| crystal | symmetry | functional | result |
|---|---|---|---|
| monoclinic Ag1 Ga1 Mg1 Te3 | #8 | r2SCAN+rVV10 | nearest neighbours (Ga–Te) 2.57 Å; nearest neighbours (Ag–Te) 2.76 Å; nearest neighbours (Mg–Te) 2.76 Å |
| tetragonal O2 Pr2 Te1 | #139 | r²SCAN | nearest neighbours (Pr–O) 2.37 Å; nearest neighbours (Pr–Te) 3.57 Å |